First-principles data

Q: What does r2SCAN meta-GGA give for orthorhombic AgGaSn in Fmmm, orthorhombic (lattice parameters set to CuGaSn values)?
A: The mean distance to the nearest neighbour is 2.673 Å and the mean distance from the Ag site to its 10 nearest neighbours is 2.742 Å.